Calculated properties

1. amorphous SiO2 with 4.1 OH per nm², bis(cyclopentadienyl)ruthenium adsorbed on a full inhibitor layer of bis(dimethylamino)dimethylsilane (bound by SiMe2(NMe2)2 + H* → SiC4H12N* + C2H7N; 2.1 per nm²), 1.45 nm² cell: transition-state theory on ωB97M-V//r2SCAN+rVV10 (remark: not checked against measurements; one patch of a glass that a learned potential made; the slab has a lower form; with estimated vibrations) E$_a$(molecular desorption, 250 °C) in the Arrhenius rate law 0.71 eV, common logarithm of k$_{des}$ in s⁻¹ for the molecularly adsorbed species leaving intact at 150 °C 7.9, common logarithm of k$_{des}$ in s⁻¹ for the molecularly adsorbed species leaving intact at 250 °C 9.5, common logarithm of k$_{des}$ in s⁻¹ for the molecularly adsorbed species leaving intact at 350 °C 10.6
2. Mo(110) (clean surface), Mo(CO)6 adsorbed on a full inhibitor layer of 1,3-dimethylimidazol-2-ylidene (bound by IMe → C5H7N2* + ½ H2; 2.6 per nm²), 1.54 nm² of surface per supercell: transition-state theory on optB88-vdW//r2SCAN+rVV10 (remark: not checked against measurements; the adsorbed precursor has a lower state, perhaps behind a barrier; with estimated vibrations) E$_a$(molecular desorption, 250 °C) in the Arrhenius rate law 0.57 eV, common logarithm of k$_{des}$ in s⁻¹ for the molecularly adsorbed species leaving intact at 150 °C 9.6, common logarithm of k$_{des}$ in s⁻¹ for the molecularly adsorbed species leaving intact at 250 °C 10.9, common logarithm of k$_{des}$ in s⁻¹ for the molecularly adsorbed species leaving intact at 350 °C 11.8
3. bare Ru(0001), bis(ethylcyclopentadienyl)ruthenium adsorbed on a full inhibitor layer of diethyl sulfide (bound by Et2S → C2H5S* + C2H5*; 2.5 per nm²), less one molecule per cell,, 1.57 nm² cell: transition-state theory on r2SCAN+rVV10 (remark: not checked against measurements; the inhibitors move aside, over an unknown barrier; with estimated vibrations) E$_a$(molecular desorption, 250 °C) in the Arrhenius rate law 1.27 eV, log10 of the desorption prefactor of the molecularly adsorbed species in s⁻¹ at 250 °C 18.5, common logarithm of k$_{des}$ in s⁻¹ for the molecularly adsorbed species leaving intact at 150 °C 3.4, common logarithm of k$_{des}$ in s⁻¹ for the molecularly adsorbed species leaving intact at 250 °C 6.3, common logarithm of k$_{des}$ in s⁻¹ for the molecularly adsorbed species leaving intact at 350 °C 8.2
4. amorphous Si3N4 with 4.3 NH2 and 4.3 NH per nm², (cyclopentadienyl)tris(dimethylamido)hafnium adsorbed on a full inhibitor layer of benzenethiol (bound by PhSH + NH2* → C6H5S* + NH3; 3.4 per nm²), less one molecule per cell,, 1.16 nm² cell: transition-state theory on r2SCAN+rVV10 (remark: not checked against measurements; one patch of a glass that a learned potential made; the slab has a lower form; with estimated vibrations) E$_a$(molecular desorption, 250 °C) in the Arrhenius rate law 0.75 eV, log10 of the desorption prefactor of the molecularly adsorbed species in s⁻¹ at 250 °C 19.1, common logarithm of k$_{des}$ in s⁻¹ for the molecularly adsorbed species leaving intact at 150 °C 10.1, common logarithm of k$_{des}$ in s⁻¹ for the molecularly adsorbed species leaving intact at 250 °C 11.8, common logarithm of k$_{des}$ in s⁻¹ for the molecularly adsorbed species leaving intact at 350 °C 13.0